{"formula": "Cs4K4TeSe3", "sg": "I4mm", "xc": "DFT-r2SCAN", "energy of formation [eV per atom]": -1.28}
{"formula": "CaLa2RhS2O4", "sg": "P-1", "xc": "SevenNet-0 (machine-learned potential)", "energy of formation [eV per atom]": -2.16}
{"formula": "P2S3", "sg": "P2_1/c", "xc": "r2SCAN+D3(BJ)", "energy of formation [eV per atom]": -0.25, "lab value": "P2S3 (phase not stated): formation enthalpy = -19.2 kcal/mol (298 K)"}
{"formula": "ordered TaCo6Al0.5Ga0.5", "sg": "I4/mmm", "xc": "DFT-r2SCAN", "remark": "doubtful: it includes the strain energy of another functional's geometry", "energy of formation [eV per atom]": -0.09}